Formula, Symmetry, System, Theory, Remark, Result
clean GaN(101̄0) surface, -, "reaction NH3(g) → NH2* + H* (dissociative adsorption; NH2 goes to the B atom and H to the N atom) at two bonded surface atoms (bare B and bare N), A = 1.32 nm² per surface cell", RPBE//r2SCAN+rVV10, r2SCAN+rVV10 missed its lab check on barriers; a higher saddle may lie on the way; the adsorbed state is at another site, activation energy from the adsorbed state 1.76 eV
β-Ga2O3, C2/m, "C on O's site next to Ca on Ga's site, charge 0, spin 1/2, on the O site with 3 Ga at a mean 1.91 Å and the Ga site with 6 O at a mean 2.00 Å, about C1 symmetry", HSE06 hybrid DFT, -, total spin-up minus spin-down population of the C atoms 0.71 electrons; total spin-up minus spin-down population of the Ca atoms 0.04 electrons; total spin-up minus spin-down population of the Ga atoms 0.03 electrons; total spin-up minus spin-down population of the O atoms 0.21 electrons
solid C3H6NSb (SMILES [CH3][Sb]([CH3])[C]#N), -, "molecular crystal, space group C2/c, Z = 4 in the primitive cell", rev-vdW-DF2, this method missed its lab check on differences between like compounds, change in zero-point vibrational energy (ZPVE) upon sublimation -2.6 kJ/mol
"Pca2₁ HfO₂ with 6.25% Ba on cation sites, compensated by vacancies on 3.12% of O sites", -, "(001) thin film, in-plane biaxial strain -2%, one Hf₃₀Ba₂O₆₂ quasirandom supercell, homogeneous ferroelectric switching along the Pbcm path in which O²⁻ penetrates the cation planes", DFT-LDA, not checked against measurements, "transition-state energy for polarization switching, relative to the initial polar state 129.2 meV per formula unit; ΔE between final and initial polarization states, E_final − E_initial, with dopants kept on their original sites 0.0 meV per formula unit; P_sp (half the switching charge along c) 59.8 μC cm⁻²"
InGaZnO4, P2/m, "Au on Ga's site, Ga and Zn ordered in rows, charge -1, spin 1/2, about Cs symmetry, nucleus: Zn with 5 O at 1.99 to 2.12 Å, 3.13 Å from the atom with the most spin, mean of 2 alike", HSE06 hybrid DFT, -, zinc-67 nuclear quadrupole coupling constant (NQCC) -11.2 MHz; EFG asymmetry parameter η 0.78; integrated spin magnetization in the atom's Voronoi volume -0.001 electrons; integrated s spin density inside the atomic PAW sphere -0.001 electrons; integrated p spin density inside the atomic PAW sphere -0.001 electrons
gas-phase dissociative electron attachment e⁻ + Co(CO)(NO)(py) → Co(NO)(py)⁻ (rearranged) + CO, -, py: pyridine, ωB97M-V//ωB97X-D3(BJ), not checked against measurements; spin-contaminated, "E_th (thermochemical, 0 K) 0.45 eV"
rutile SnO₂, "P4₂/mnm, #136", "N_O–N_O pair, charge 0, spin 1, about C2h symmetry, nucleus: Sn with 5 O at 2.03 to 2.08 Å and 1 N at 2.10 Å, 2.1 Å from the atom with the most spin, mean of 2 alike", HSE06 hybrid DFT, -, integrated spin magnetization in the atom's Voronoi volume -0.005 electrons; integrated s spin density inside the atomic PAW sphere -0.007 electrons; integrated p spin density inside the atomic PAW sphere -0.008 electrons; N_d↑ − N_d↓ in the atom's PAW sphere 0.001 electrons; f component of the site's PAW-sphere spin magnetisation 0.003 electrons
amorphous SiO₂ with 4.1×10¹⁴ OH/cm², -, "reaction O-H* + O-Co(iPr-amd)* → (O)2Co* + HiPr-amd (later ligand exchange; following O-H* + Co(iPr-amd)2 → O-Co(iPr-amd)* + HiPr-amd; the grafted Co is bonded to one O of the surface; iPr-amd = N,N'-diisopropylacetamidinato), A = 1.45 nm² per surface cell", r2SCAN+rVV10, may be largely strain; one patch of a glass that a learned potential made; the reference surface isn't in its lowest form, Co-O internuclear distance across the new bond in the optimized product structure 1.78 angstrom
boron nitride, F-43m, "zinc substituting for boron, defect charge 0, electron spin 1/2, point symmetry close to C_3v", r2SCAN on HSE06 geometries, -, total spin-up minus spin-down population of the B atoms -0.01 electrons; total spin-up minus spin-down population of the N atoms 0.92 electrons; total spin-up minus spin-down population of the Zn atoms 0.09 electrons
zinc-blende InP, F-43m, "Si on In's site next to interstitial H, charge 0, C3v symmetry, local vibrational mode: the 2nd highest of 7, a bend or wag of H across its bond to Si, 2-fold degenerate", PBEsol at r2SCAN's lattice, -, "harmonic mode frequency ω (64-site supercell, Brillouin zone sampled at one point) 842 cm-1"
a-InGaZnO (In:Ga:Zn = 3:1:1), -, "O atom (bonded to 1 In, 2 Ga and 1 Zn; 3.99 Å from the defect) at interstitial H (charge -1; as a hydroxyl; nearest metals Zn at 2.3 Å, In at 2.4 Å, In at 2.5 Å, In at 3.0 Å and In at 3.2 Å)", HSE06 on r2SCAN geometries, "such values missed their lab check; a learned potential made the glass; it may ionize in a larger cell; metals trap two of the electrons, and in HSE06 such forms are almost never as stable as charge +1", electric quadrupole coupling constant C_Q of the O-17 nucleus 3.56 MHz
Mo, "Im3̄m, #229", "Mn_Mo-O_i pair, 108-atom host supercell", PBEsol on rescaled r2SCAN geometries, "not checked against measurements; the functionals find different magnetic states; only an order of magnitude, with no vibrational entropy", "log₁₀ K_eq for the pairing reaction X + Y ⇌ XY at 100 °C (dilute limit, concentrations normalized per host atom) 13.1; log₁₀ K_eq for the pairing reaction X + Y ⇌ XY at 400 °C (dilute limit, concentrations normalized per host atom) 7.4"